First-principles data

[LAK on r2SCAN geometries] a-InGaZnO4 (cooling rate 3 K/ps), In atom (bonded to 6 O; 3.77 Å from the defect) at an O vacancy holding one H (charge +1; as H on metal; the missing O was bonded to 2 Ga and 1 Zn; nearest metals Ga at 1.8 Å, Ga at 2.0 Å, Zn at 2.7 Å, Zn at 2.9 Å and Zn at 3.2 Å) (remark: such values missed their lab check, which had only other elements; a learned potential made the glass): quadrupole coupling C_Q of ¹¹⁵In = -198 MHz